Calculated properties

- monoclinic CuCo2Ge2 (P2/c, No. 13), Al_Ge center (9-fold site), sublattice concentration 1/12: DFT-PBEsol (remark: doubtful: it relaxed to a cell whose proportions differ from the given one's by over 8%) energy of substitution -0.38 eV
- HgZn2S2Se (P3m1), (11-20) surface, 4.0 Å film: DFT (LDA) (remark: doubtful: it includes the strain energy of another functional's geometry) specific surface energy 0.45 J/m2
- monoclinic CsSnSb (C2/m, No. 12), neutral V_Sn center, 36-atom supercell, referenced to the pure elements: DFT (LDA) (remark: doubtful: it includes the strain energy of another functional's geometry) defect formation enthalpy ΔH_f 0.94 eV
- monoclinic Sb8Te3 (C2/m, No. 12): HSEsol density of electronic states g(E) within roughly 0.4 eV on either side of the Fermi level 0.120 states/eV per atom
- rhombohedral CaZnAsCl (R-3m, No. 166), two-dimensional structure, layer count 2: rVV10 orientationally averaged effective hole mass (harmonic average) 0.206 m_0
- monoclinic AgGeAsO5 (C2/c, No. 15): DFT-r2SCAN unit-cell parameter a 6.705 angstrom, cell length b 8.811 angstrom, c-axis length 6.832 angstrom
- cubic V15Ru (Pm-3m, No. 221), Cr_V center (site 4 of 4), sublattice concentration 1/30: DFT (LDA) density of electronic states g(E) within roughly 0.4 eV on either side of the Fermi level 1.410 states/eV per atom
- rhombohedral CaPd4Ga2Al (R-3m, No. 166), (10-10) slab, 5.0 Å thick film: DFT-r2SCAN mean NN distance 2.560 angstrom, geometric slab thickness excluding atomic radii 4.506 angstrom, closest atom–atom distance 2.461 angstrom
- tetragonal La2Au3GaAl4 (P-4m2, No. 115), Sn_Al center (site 2 of 3), 25% Sn-doped: DFT-PBEsol unit-cell parameter a 4.369 angstrom, c-axis length 10.99 angstrom, average distance from the dopant site to its 4 nearest neighbors 2.710 angstrom, relative change in volume per atom 3.784 %
- trigonal HgZn3SeTe3 (P3m1, No. 156): DFT-r2SCAN unit-cell parameter a 4.313 angstrom, c-axis length 14.26 angstrom
- hexagonal elemental tin (P6_3/mmc, No. 194), (0001) slab, 7.6 Å thick hydrogen-passivated film: DFT-PBEsol conduction band minimum below the vacuum level 4.36 eV
- hexagonal Ca3IrAl3Si2 (P-62m, No. 189), (10-10) slab, 17.8 Å thick film: DFT-HSE06 (remark: doubtful: it includes the strain energy of another functional's geometry) specific surface energy 1.07 J/m2
- tetragonal MgSnP (P4/nmm, No. 129): DFT-PBEsol (remark: without LO-TO splitting) top zone-centre optical mode 366 cm-1
- orthorhombic Nb2TiVO8 (Cmmm, No. 65), (100) slab, 9.9 Å thick film: DFT-r2SCAN workfunction 4.74 eV
- ZrPd2Al5 (I4/mmm): optB88-vdW (remark: doubtful: it includes the strain energy of another functional's geometry) formation energy from the elements -0.68 eV atom⁻¹
- HfZr2C3 (I4/mmm), (110) surface, 9.3 Å film: DFT (LDA) density of electronic states g(E) within roughly 0.2 eV on either side of the Fermi level 0.176 states/eV per atom